{"formula": "Mg2SnGeO6", "sg": "R3, no. 146", "xc": "DFT-LDA", "atomic volume [Å3/atom]": 10}
{"formula": "Al2PAs", "sg": "R3m, no. 160", "xc": "RPBE", "electron effective mass [m_e]": 0.33}
{"formula": "Zn3SSeTe", "sg": "P3m1, no. 156", "xc": "SevenNet-0 (machine-learned potential)", "B0 [GPa]": 56}
{"formula": "dialuminum trisulfide (Al2S3)", "sg": "Cc, no. 9", "case": "constrained to the Ga2S3 lattice", "xc": "DFT (PBEsol)", "direction-averaged hole mass mh (harmonic mean) [m_e]": 1.403}